Calculated properties

| Crystal | Space group | System | Method | Remark | Result |
|---|---|---|---|---|---|
| MgScAuPt | P4mm | - | PET-MAD-S 1.6 (machine-learned potential) | - | heat of formation -0.9 eV/atom |
| B₇P₂As₃Sb₂ | R3m | +3.6% (112̄0) biaxial strain | r2SCAN | - | out-of-plane strain ε⊥ for the (112̄0) orientation -0.818 % |
| Ba2RhVO6 | Fm-3m | - | PBEsol | - | calculated min. direct gap 0.277 eV |
| HgMg4STe4 | R3m | - | PET-MAD-S 1.6 (machine-learned potential) | - | elastic modulus C44 11.54 GPa; Poisson's ratio (Hill) 0.344; longitudinal wave velocity of the polycrystalline aggregate 3.601 km s⁻¹; transverse sound velocity vt of the polycrystalline aggregate 1.755 km s⁻¹; θD from elastic constants 185.5 K |
| Cu₅Pb | R32 | - | SevenNet-0 (machine-learned potential) | - | elastic modulus C44 22.41 GPa; Poisson's ratio (Hill) 0.420; longitudinal wave velocity of the polycrystalline aggregate 3.572 km s⁻¹; transverse sound velocity vt of the polycrystalline aggregate 1.329 km s⁻¹; θD from elastic constants 184.1 K |
| ordered Ge₀.₅Si₀.₅O₂ | I4₁md | +2% strain applied along the [110] axis | r2SCAN | - | calculated electronic band gap 4.0 eV |
| ordered In₀.₅Ga₀.₅As₀.₇₅Sb₀.₂₅ | Cmm2 | - | HSE06 | - | me* 0.03 m_e |
| Li₃PO₄ | I4̄2m | - | PBEsol | doubtful | orientationally averaged effective hole mass (harmonic average) 7.438 m_e |
| Ti4S7Te | R3m | - | PBEsol | - | heat of formation -1.3 eV/atom |
| AuGaTe2 | P1 | +0.5% biaxial strain in the (001) plane | rVV10 | - | softest optical mode frequency at q = 0 (negative if unstable) 24.57 cm^-1 |
| ordered Mg₀.₅Cd₁.₅Pd | P6/mmm | - | r2SCAN+SOC | - | calculated electronic band gap 0.0 eV |
| K4SiGeP4 | I222 | - | HISS | - | calculated electronic band gap 2.1 eV |